Simulation summary

orthorhombic Sc23CmTe12S24 (space group Pmm2) / r2SCAN+rVV10 / bulk modulus: 56 GPa
orthorhombic In16SbTe7S16 (space group Cmm2) / HSEsol / mass density: 4.46 g/cm3